Calculated properties

Br1 Cl5 Cs1 Sb1 Zn1 (#1) / DFT-r2SCAN (remark: doubtful: the cell and its end members may not have kept one structure) / mixing energy relative to CsZnSbCl$_{6}$ and CsZnSbBr$_{6}$ in the P312 structure: -1.881 meV per atom